Calculated properties

1. RhBa2O4 (#139): r²SCAN (remark: the magnetic order is undecided) net spin moment 0.16 μB per atom
2. LaGeTe (#139): GGA-PBE E_f -0.96 eV/atom
3. NiPd (P4/nmm): r²SCAN calculated density 10.64 g/cm^3, E_hull (compound itself excluded from the hull) 43 meV atom⁻¹, E_coh 4.35 eV/atom, total density of states (TDOS) at EF 0.85 per eV per atom
4. Rb2Te2 (#139): HSE calculated VBM–CBM gap 0.76 eV
5. Sr2Zn2ZrN4 (R-3m): r²SCAN E_f -0.91 eV/atom
6. C14 Mn2Nb, spin polarization neglected: r²SCAN atomic volume 12.9 Å³/atom
7. PdCdCl4 (#112): r²SCAN net spin moment 0.00 μB per atom
8. β-copper(I) tetraiodomercurate(II): HSEsol net spin moment 0.00 μB per atom
9. La2CeO5 (Pbam): r²SCAN E_f -3.67 eV/atom
10. GaCs2H3 (#164): HSEsol calculated direct gap Eg^dir 1.46 eV, calculated density 3.67 g/cm^3, E_hull (compound itself excluded from the hull) 36 meV atom⁻¹
11. SrCaAg (Cmcm): r²SCAN net spin moment 0.00 μB per atom
12. Pb2F7 (#87): r2SCAN+rVV10 calculated density 6.61 g/cm^3, E_coh 3.52 eV/atom
13. GaCuY (#62): r²SCAN atomic volume 18.8 Å³/atom
14. copper(II) nitrate (Cu(NO3)2) (#14): GGA-PBEsol bandwidth W of the frontier d band 1.19 eV, maximum hopping amplitude t_max of the frontier d bands 0.141 eV, dimension of the network formed by the dominant hoppings tij 2, spread in frontier d-orbital energies εd 0.00 eV
15. elpasolite InNaRb2F6: r²SCAN G-modulus 25 GPa, Young's modulus 64 GPa
16. RbOH·2H2O (#99): r2SCAN+D3 calculated density 2.67 g/cm^3, E_hull (compound itself excluded from the hull) -15 meV atom⁻¹
17. AlGaRb2F6 (#225): r2SCAN, harmonic minimum optical phonon frequency at q = 0 (r2SCAN, imaginary given as negative) 40 1/cm, r2SCAN wavenumber of the highest optical mode at Γ excluding the non-analytical term 542 1/cm, r2SCAN frequency of the softest cell-doubling mode (imaginary shown as negative) -29 1/cm, frequency of the leading phonon instability in r²SCAN (negative, 0 if no mode is unstable) -38 1/cm, max. phonon freq. (r2SCAN) 633 1/cm
18. ZrRb3F7 (#42): r²SCAN calculated density 3.81 g/cm^3, E_hull (compound itself excluded from the hull) 15 meV atom⁻¹, E_coh 4.80 eV/atom
19. Au2CaSi2 (#139): r²SCAN net spin moment 0.00 μB per atom
20. VCuRbS4 (#82): r²SCAN atomic volume 25.0 Å³/atom
21. Y(OH)F2·H2O (#62): r2SCAN+rVV10 calculated VBM–CBM gap 6.61 eV
22. Ni4EuB (#191): r²SCAN calculated density 8.79 g/cm^3, E_hull (compound itself excluded from the hull) -12 meV atom⁻¹, E_coh 4.79 eV/atom, total density of states (TDOS) at EF 0.97 per eV per atom
23. beta-gallium oxyhydroxide: HSE calculated VBM–CBM gap 5.21 eV; vs measured: GaO(OH) (α, orthorhombic, Pnma): optical gap = 5.27 eV (direct allowed, sol-gel film on quartz annealed at 300 C, UV-VIS absorption)
24. Ba3MgSi2 (P21/m): GGA-PBE atomic volume 33.1 Å³/atom